Calculated properties

Crystal	System	Functional	Remark	Result
α-cristobalite SiO2(101) slab terminated by 4.9 single Si–OH groups per nm² of surface	etch step (*O)2SiF2 + H2S(g) → (*O)SiF2(SH) + *OH (H2S breaking the Si-O back bond; once the site has reacted with 1 HF), 1.63 nm² cell	r2SCAN+rVV10	this method missed its lab check on barriers; a higher saddle may lie on the way	activation barrier (from the adsorbed state) 1.75 eV; transition-state energy (relative to the separated reactants) 1.26 eV; reverse barrier 0.85 eV
otherwise Cl-covered Si(001)-(2×1) with SB steps (rebonded)	reaction H* + H* → H2(g) (recombinative desorption) at two neighbouring rebonded atoms at a step's foot (Si-H and Si-H), 4.73 nm² cell	HSE06-D3(BJ)//r2SCAN+rVV10	r2SCAN+rVV10 missed its lab check on barriers	activation barrier 2.32 eV; reverse barrier (from the adsorbed products) 0.03 eV; overall barrier (largest rise from any state to a later one, desorption included) 2.37 eV